Simulation summary

Within DFT (PBEsol), Mo₂PdPt₃ [Pmm2] is found to have a volume per atom of 14.8 Å³ per atom.